Calculated properties

Within MS1, Al replacing Si (next to 2 Nb, 9 Si and 3 W) in niobium tungsten silicide (Nb2WSi6) [C222] (with 16.7% aluminum) is found to have a DOS within ~0.4 eV of EF of 0.315 states/eV per atom.